{"compound": "Fe3(CO)9Te2(cr)", "system": "molecular crystal, space group P-1, 2 formula units per primitive cell", "method": "rev-vdW-DF2", "average length of the Fe–C bonds [Å]": 1.768, "average length of the Fe–Te bonds [Å]": 2.540, "average distance between bridged Fe atoms [Å]": 2.733, "shortest intermolecular tellurium–oxygen contact distance [Å]": 3.33, "shortest intermolecular oxygen–carbon contact distance [Å]": 3.16, "shortest intermolecular d(Te···Te) [Å]": 3.91}